DFT results

Ag3Mg2RhSc2 (I4/mmm, tetragonal) by PET-MAD-S 1.6 (machine-learned potential) -> energy of formation -0.41 eV per atom
C3NbTa2W (R3m, rhombohedral), Ti_Nb, 1 in 4 by HSE -> density of states within about 0.4 eV of the Fermi level 0.288 states/eV per atom